the (112) tetragonal LuS2 surface [P4/nmm] was studied in r2SCAN+rVV10 (remark: perhaps lowered by a distortion), where its surface energy per unit area equals 0.76 J/m².
monoclinic CuPt2GaO6 [C2/m] (temperature: 300) was studied in r2SCAN+U, where its r²SCAN+U Boltzmann transport lattice thermal conductivity κ_lat along [001] at 300 K equals 17.46 W/mK.
Within r2SCAN meta-GGA, the (113) tetragonal TiWRu4ZnSn surface [P4/mmm] is found to have an E_vac − EF of 4.19 eV.
Within r2SCAN meta-GGA, the (11-23) hexagonal BaCa2SbN surface [P63/mmc] (remark: may be polar) is found to have a surface energy per unit area of 0.83 J/m².
Within Boltzmann equation in r2SCAN, cubic Ra2YBiO6 [Fm-3m] (temperature: 300) is found to have a lattice thermal conductivity (κxx + κyy + κzz)/3 at 300 K (r2SCAN, BTE) of 3.80 W/mK, a minimum over directions of the lattice thermal conductivity κl at 300 K from r2SCAN Boltzmann transport of 3.80 W/mK, a r2SCAN Boltzmann-transport lattice thermal conductivity anisotropy (highest/lowest direction) at 300 K of 1.00, a mean phonon Γ/ω at 300 K (r2SCAN BTE) of 2.75 % and a wave-like tunneling fraction of the lattice thermal conductivity at 300 K from the Boltzmann transport equation with r2SCAN of 7.55 %.
Within r2SCAN meta-GGA, rhombohedral NaCa3Zr4N8 [R-3m] is found to have a ρ_calc of 4.86 g/cm3, a ΔE vs. competing phases of 71 meV atom⁻¹, a cohesive energy of 5.84 eV atom⁻¹ and a total DOS at the Fermi energy of 0.26 per eV per atom.
NaCaLuZn3O6 [P212121] was studied in r2SCAN meta-GGA, where its net magnetic moment μ equals 0.00 μB/atom.
baddeleyite-type TaON (wavelength: 193) was studied in HSE06 with independent particles, where its absorption coefficient α at λ = 193 nm from the HSE06 band structure equals 71.01 per μm, its HSE06 high-frequency dielectric constant in the independent-particle approximation equals 6.65 and its HSE06 Abbe number equals 18.4.